1. HfO2 [Pca21], Sr on Hf's site next to Ta on Hf's site: HSE06 (remark: Sr_Hf–Ta_Hf(-7) may not be converged; some electrons of Sr_Hf–Ta_Hf(-7) may be the host's own; some electrons of Ta_Hf(-5) may be the host's own; Ta_Hf(-5) may not be converged) E_bind for n-type limit, E_F = E_c (positive if bound) -1.17 eV
2. AlGeP [P3m1], germanium monovacancy, defect on 1c at 2/3, 1/3, 0.65, in the growth limit where it forms most readily: r2SCAN with HSE06 band edges (remark: further charges may be stable) defect formation enthalpy with the Fermi energy at midgap 2.20 eV
3. ZnCd₄S₅ [R3m], lithium-on-cadmium substitution, 3a site, fractional coordinates 0, 0, 0.2, growth limit where the defect forms most readily: r2SCAN with HSE06 band edges (remark: further charges may be stable) E_form at the VBM (q = -1) 1.40 eV
4. Ag₂Zr [I4/mmm], (101) surface, Ag-terminated, with Ag beneath: r2SCAN E_vac − E_F 4.01 eV